When Rb2Ni3MnF12 (space group R-3m) is calculated with PBE+U, the enthalpy of formation is -2.59 eV/atom. We ran DFT (PBEsol) on double perovskite caesium silver indium bromide and found that its volume is 32.5 Å^3/atom.